O vacancy adjacent to 2 Y atoms substituted for 2 Hf atoms near the monoclinic HfO$_2$(001)–amorphous SiO$_2$ interface, defect depth 0.2 Å from interface 1, host m-HfO$_2$ by HISS (remark: one site in one model; a metastable level in HSE06; the defect moves or rebonds away from this site; involves a charge at which the stack's own anions bond to each other; the same calculation in HSE06 missed its lab check) → (+2/+1) charge transition level above the VBM of monoclinic HfO$_2$ 2.17 eV